Calculations on Ni5Pd3Ag2 (C2) with r2SCAN yield a magnetic moment of 0.47 μB per atom.
Calculations on SnN (P-62m) with LDA yield a mean density of states in a window of roughly ±0.2 eV centred on EF of 0.143 states/eV per atom.
Calculations on CsRbIn2I6 (Cm) with r2SCAN yield a bulk modulus B0 of 4 GPa.
With LAK, we obtain for Hg5SeTe4 (Imm2) (remark: doubtful: it includes the strain energy of another functional's geometry) an E_form of -0.02 eV atom⁻¹.
With LDA, we obtain for BeSnPAs (I212121) an E_form of -0.20 eV atom⁻¹.
Calculations on FeNi3Al4 (P4/mmm) ((100) biaxial strain, ε = +1.2%) with PET-OMAD-S (machine-learned potential) yield a strain energy per atom of 1.651 meV per atom and a half-trace of the in-plane stress tensor (compression negative) of 1.914 GPa.
With rVV10, we obtain for ZrPtSe2Te2 (P3m1) a lowest Γ-point phonon frequency excluding acoustic modes (imaginary reported as negative) of 27.32 cm^-1.
Calculations on ScS2 (C2/m) with r2SCAN yield a volume per atom of 19.7 Å³/atom.
Calculations on Sr2Y (I4/mmm) with HISS yield a mean carrier speed at the Fermi energy of 2.463 10⁵ m/s.
With r2SCAN, we obtain for MoPd2 (Cmcm) a volume per atom of 14.8 Å³/atom.
With r2SCAN, we obtain for KSeO2Br (P21/m) (remark: doubtful) a me* of 0.54 m0.
Calculations on Te4Sb3AsCl4 (Cm) ((001) biaxial strain, ε = -2%) with DD-RSH-CAM yield a theoretical electronic band gap of 1.10 eV.
With PET-MAD-S 1.6 (machine-learned potential), we obtain for LuZrPSe (R3m) a volume per atom of 20.6 Å³/atom.
With PET-OMat-S (machine-learned potential), we obtain for Ga2Al2PSb2As (C2) a volume per atom of 25.9 Å³/atom.
Calculations on Sc6SiGeC2 (Fm-3m) ((001) biaxial strain, ε = +1.6%) with PBEsol yield a mean density of states in a window of roughly ±0.2 eV centred on EF of 0.475 states/eV per atom, a strain energy per atom of 7.657 meV per atom and a half-trace of the in-plane stress tensor (compression negative) of 4.356 GPa.
Calculations on AgPbCl3 (Pm) with PBEsol yield an isotropic shear modulus μ (Hill approximation) of 3.85 GPa, a VRH Young's modulus of 10.78 GPa, a Poisson's ratio (Hill) of 0.399, a polycrystalline longitudinal elastic wave velocity vl of 2.262 km/s and a transverse sound velocity vt of the polycrystalline aggregate of 0.929 km/s.
With WC, we obtain for MgScIrPt (F-43m) a theoretical electronic band gap of 0.00 eV.
With r2SCAN, we obtain for Ag3NbSe2Te2 (Cmm2) a bulk modulus B0 of 22 GPa.
With PET-OMat-S (machine-learned potential), we obtain for KNaMgTe2 (I-4m2) an E_form of -0.93 eV atom⁻¹.
With r2SCAN, we obtain for GaB3As4 (R3m) (at 10 GPa) a volume per atom of 14.6 Å³/atom.
Calculations on In2TeSe (P4mm) with optB88-vdW (remark: without LO-TO splitting) yield a highest Γ-point phonon frequency of 122 cm^-1.
Calculations on Si2Se3S (C2) with r2SCAN yield a me* of 0.50 m0.
With HSE06, we obtain for Zn3Pb2SiP6 (C2) a theoretical electronic band gap of 0.65 eV.
With PBEsol, we obtain for CrMo2Pd6Zn3 (Cmmm) (remark: not the ground state) a volume per atom of 14.1 Å³/atom.